When substitutional P on Si site 2 of plane 3, with 4 Si nearest neighbors, in sample 2 of an amorphous Zr0.50Si0.50 contact to Si is calculated with r2SCAN, the volume change on adding the dopant is -5.82 Å^3, the post-dopant-removal residual energy is 0.11 eV and the absolute residual volume change after dopant removal is 7.6 Å^3.

When a Σ17(410) boundary in copper whose small-volume substitutional site is occupied by carbon is calculated with LDA (SIESTA, on a learned potential's structure, single-ζ), the area-specific resistance is 0.495 fΩ m².

We ran r2SCAN (our DFT code, on VASP's structure, k points: 4, spin orbit: False) on substitutional Sn on Si site 1 of plane 4, with 4 Si nearest neighbors, in sample 2 of an amorphous Zr0.50Si0.50 contact to Si and found that its bulk-to-site segregation energy is 0.1 eV and its electron injection barrier shift is -0.023 eV.

We ran r2SCAN (VASP) on oxygen on a monolayer of Al on Ag on Al(111) at +2% strain and found that its O chemisorption energy at 1/4 ML is -4.30 eV and its oxygen adsorption energy for the coverage step from 1/4 to 1/2 ML is -4.78 eV.

When a (10-12) grain boundary in ruthenium where O occupies void 1, C replaces the host atom at the spacious site and S replaces the one at the compressed site is calculated with r2SCAN, the excess volume per unit area is 1.65 Å and the area-specific resistance is 1.081 fΩ m².

When B hopping along O-Si⁴⁺-O at a thick rough Si(001)/SiO2 interface, model C (around 34: Si-O-Si 150° and 149°) with charge +1 is calculated with r2SCAN (VASP, relaxed, arrangements: 6, force limit: 0.015), the reaction energy ΔE for the diffusion step is -1.64 eV.

When a single helium atom diffusing along the Si⁰–Si⁺¹–O route at the model B interface of (110) silicon with SiO2 (entry 28, with a 2.34 Å Si–Si bond and a 133° Si–O–Si angle) is calculated with r2SCAN (VASP, on a learned potential's structure, mesh: 2), the formation energy with respect to the atom in crystalline silicon is -1.18 eV.

We ran the mean of r2SCAN and BEEF-vdW on oxygen on Pt(111) at +7% strain and found that its O chemisorption energy at 1/4 ML is -1.58 eV, its oxygen adsorption energy for the coverage step from 1/4 to 1/2 ML is -1.23 eV, its differential O chemisorption energy (1/2 → 1 ML) is -0.3 eV, its Φ(1/4 ML) − Φ(clean) is 0.17 eV and its energy change on swapping the surface and subsurface layers under oxygen is 0.00 eV/atom.

We ran the mean of r2SCAN and BEEF-vdW on the -4%-strained Co/Rh/Ru(0001) surface (one Co layer) with adsorbed oxygen and found that its O chemisorption energy at 1/4 ML is -1.39 eV and its energy change on swapping the surface and subsurface layers under oxygen is 0.40 eV/atom.

When the Cu Σ11(113) grain boundary with C at interstitial site 1, C substituted at the loose site and P substituted at the tight site in a 3-fold supercell is calculated with r2SCAN, the segregation energy per defect is -0.59 eV and the excess volume per unit area is 1.02 Å.

When oxygen on a monolayer of Re on Tc on Re(0001) is calculated with BEEF-vdW (VASP, free layers: 3, k points: 12, layers: 6, spin orbit: False), the O chemisorption energy at 1/4 ML is -3.49 eV and the O–surface stretching frequency at 1/4 ML is 524 cm⁻¹.

We ran BEEF-vdW (Quantum ESPRESSO, free layers: 3, k points: 12, layers: 6) on oxygen on a monolayer of Rh on Os(0001) at +1.6% strain and found that its O chemisorption energy at 1/4 ML is -1.80 eV and its Φ(1/4 ML) − Φ(clean) is 0.63 eV.

We ran r2SCAN (VASP, four layers) on a +4%-strained iridium (111) surface with adsorbed O atoms and found that its O chemisorption energy at 1/4 ML is -2.15 eV, its oxygen adsorption energy for the coverage step from 1/4 to 1/2 ML is -1.54 eV and its differential O chemisorption energy (1/2 → 1 ML) is -1.03 eV.

When B for Si in plane 1 (site 3, with 4 Ti and 2 Si as neighbours) at a contact of amorphous Ti0.50Si0.50 on Si, sample 14 is calculated with a tunnelling model on HSE06 with spin–orbit coupling, the log₁₀(ρ_c in Ω·cm²) is -8.57.

When Sn substituting for Si in atomic plane 1 of the interface between amorphous Ti0.50(Si,Ge)0.50 and Si0.5Ge0.5 (site 1, coordinated by 2 Ge and 2 Si, sample 13) is calculated with r2SCAN, the volume change on adding the dopant is 8.08 Å^3, the post-dopant-removal residual energy is 0.00079 eV and the absolute residual volume change after dopant removal is 0.032 Å^3.

We ran r2SCAN (CP2K, on a learned potential's structure, mesh ang: 28, transmission mesh ang: 130) on a Σ7(0001) twist grain boundary in ruthenium and found that its area-specific resistance is 0.541 fΩ m².

When a +0.5%-strained vanadium (110) surface with adsorbed O atoms is calculated with BEEF-vdW (VASP, free layers: 2, k points: 12, layers: 4), the O chemisorption energy at 1/4 ML is -4.91 eV and the O–surface stretching frequency at 1/4 ML is 494 cm⁻¹.

When oxygen on Pd_ML/Ru(0001) exposed to 3 L O2 at 350 K is calculated with kinetic Monte Carlo on the mean of r2SCAN and BEEF-vdW, the oxygen coverage is 0.00 ML.

When the Se-doped Si0.5Ge0.5/a-Ti0.50(Si,Ge)0.50 junction (wide sample 5, dopant on Si site 4 in layer 5, 4 neighboring Si) is calculated with r2SCAN, the volume change on adding the dopant is 6.29 Å^3, the post-dopant-removal residual energy is 0.00034 eV and the absolute residual volume change after dopant removal is 0.044 Å^3.

When O2 on Rh(111), bare is calculated with the mean of r2SCAN and BEEF-vdW (remark: may be unconverged), the electron work function prior to the arrival of O2 is 5.24 eV.

When a Σ11(113) grain boundary in Rh with H in hole 1 and H in hole 2 is calculated with r2SCAN, the segregation energy per defect is -0.14 eV, the grain boundary energy (GBE) is 0.12 J m⁻², the excess volume per unit area is 0.392 Å and the area-specific resistance is 0.31 fΩ m².

We ran HSE06 (VASP, on relaxed structures, arrangements: 3) on Po hopping along O-Si⁴⁺-O in amorphous SiO2, model C (around 38: Si-O-Si 127° and 138°) and found that its reaction energy ΔE for the diffusion step is -2.14 eV.

We ran CCSD(T) (PySCF, basis: cc-pV(T+d)Z) on H3C-SiH3 bond activation by insertion of Al(PH2) and found that its singlet-triplet energy gap ΔE_ST of the attacker is 175.84 kJ/mol.

When O* on +0.5%-strained Ag_ML/Au/Ag(111) is calculated with the mean of r2SCAN and BEEF-vdW, the O chemisorption energy at 1/4 ML is -0.48 eV, the Φ(1/4 ML) − Φ(clean) is 1.06 eV and the energy change on swapping the surface and subsurface layers under oxygen is 0.13 eV/atom.

When Sb for Si in the film (site 4, with 7 Ti and 3 Si as neighbours) at a contact of amorphous Ti0.50Si0.50 on Si, sample 3 is calculated with HSE06 with spin–orbit coupling, the bulk-to-site segregation energy is 0.51 eV and the electron injection barrier shift is 0.01 eV.

When H3Si-SiH3 bond activation by insertion of Al(OH) is calculated with CCSD(T) at the basis limit, the ΔE‡ for insertion is 141.80 kJ/mol, the energy of reaction is -64.97 kJ/mol and the singlet-triplet energy gap ΔE_ST of the attacker is 295.92 kJ/mol.

We ran HSE06 on arsenic diffusion via the Si²⁺–O–Si⁴⁺ bridge (across site 21, ∠Si–O–Si = 148°) in Si(001)/SiO2 interface model A and found that its formation energy with respect to the atom in crystalline silicon is 3.00 eV, its reaction energy ΔE for the diffusion step is 0.470 eV and its migration barrier is 1.06 eV.

We ran HSE06 on the Si⁰ → Si³⁺ → O pathway for C diffusion at the Si(110)–SiO2 interface (model H, entry 38, Si–Si = 2.33 Å, Si–O–Si = 137°) and found that its formation energy with respect to the atom in crystalline silicon is 0.36 eV, its reaction energy ΔE for the diffusion step is 3.95 eV and its migration barrier is 4.26 eV.

We ran the mean of r2SCAN and BEEF-vdW on O2 on Mo(110) in the presence of 1/2 ML of O adatoms and found that its ΔE‡(O2 dissociation) is 0.00 eV, its O2 adsorption energy (dissociative) is -6.91 eV and its electron work function prior to the arrival of O2 is 5.30 eV.

When O hopping along O-Si⁴⁺-O in amorphous SiO2, model A (around 123: Si-O-Si 155° and 147°) at -0.1% strain is calculated with HSE06 (VASP, on relaxed structures, force limit: 0.02, test path: True), the migration barrier is 1.91 eV.

When B hopping along Si⁰-Si³⁺-S(for O) at a Si(110)/SiO2 interface, model C (entry 1: Si-Si 2.43 Å, Si-O-Si 123°) at -3.0% strain with charge +1 is calculated with r2SCAN (VASP, on a learned potential's structure), the reaction energy ΔE for the diffusion step is -0.880 eV.

When Si hopping along O-Si⁴⁺-O at a Si(001)/SiO2 interface, model A (around 16: Si-O-Si 140° and 162°) is calculated with HSE06 (VASP, on relaxed structures, force limit: 0.015), the reaction energy ΔE for the diffusion step is 1.15 eV.